TASK predicts that Si on Al's site near the interface of Al2O3 on Si(001) (7.1 Å inside the a-Al₂O₃ layer, measured from interface 2 at the lower Si (001) face, site with 5 O neighbours) (remark: one site in one model; shallow levels aren't counted; includes a wider rearrangement of the stack) has a stable charge q for EV ≤ EF ≤ EC of Si of 1 e.
r²SCAN predicts that N_Si–H complex near the SiO₂/Si(001) interface (model 3) (distance from interface 1 into the amorphous SiO₂: 0.8 Å) (remark: one site in one model; shallow levels aren't counted) has a stable charge q for EV ≤ EF ≤ EC of Si of 0.00 e.
HISS gives a Si vacancy with added 2 H near the interface of Si3N4 on Si(001) (1.2 Å into the Si from interface 1) (remark: one site in one model; shallow levels aren't counted; includes a wider rearrangement of the stack) a stable charge q for EV ≤ EF ≤ EC of Si of 0.00 e.
TASK predicts that a regular Si atom (as a self-trapping site) near the interface of HfO2/SiO2 on Si(001) (model 2) (interface 3, second contact of SiO₂ with HfO₂, 1.6 Å into a-SiO₂, site coordinated by 4 O) (remark: one site in one model; shallow levels aren't counted) has a stable charge q for EV ≤ EF ≤ EC of Si of 0.00 e.
HSE predicts that the B_Si–H complex near the Si(001)/Si₄O₅N₂ interface (1.1 angstroms inside the silicon from interface 1) (remark: one site in one model; shallow levels aren't counted) has a stable charge q for EV ≤ EF ≤ EC of Si of 0.00 e.
HISS gives an O vacancy with added F near the interface of Hf0.5Zr0.5O2/SiO2 on Si(001) (0.1 Å into the amorphous SiO2 from interface 2, the first interface of SiO2 with Hf0.5Zr0.5O2) (remark: one site in one model; shallow levels aren't counted) a stable charge q for EV ≤ EF ≤ EC of Si of 1 e.
HSE predicts that Si on Hf's site near the interface of HfO2 on Si(001) (HfO₂/Si(001) interface 1 (upper Si face), 6.2 Å into the a-HfO₂, site coordinated by 6 O) (remark: one site in one model; shallow levels aren't counted) has a stable charge q for EV ≤ EF ≤ EC of Si of 0.00 e.
TASK gives near-interface V_O in a ZrO₂/SiO₂/Si(001) heterostructure (0.4 Å inside a-SiO₂, from interface 3, the second interface of SiO₂ with ZrO₂, site with 1 Si + 2 Zr neighbours) (remark: one site in one model; shallow levels aren't counted) a stable charge q for EV ≤ EF ≤ EC of Si of 0.00 e.